Computed values

glassy InGaZnO4, O atom (bonded to 1 In, 2 Ga and 1 Zn at 1.86 to 2.22 Å), defect-free, quenched sample 3 by r2SCAN (remark: such values missed their lab check; a learned potential made the glass) -> ¹⁷O C_Q 1.82 MHz, asymmetry parameter η of the electric field gradient tensor 0.59